Simulation summary

According to PET-MAD-S 1.6 (machine-learned potential), In4Sb3I3 [P2/m] (-2.25% biaxial strain in the (001) plane, other dimensions held) has an energy relative to the unstrained cell of 5.899 meV/atom and a mean in-plane stress, positive in tension of -1.260 GPa.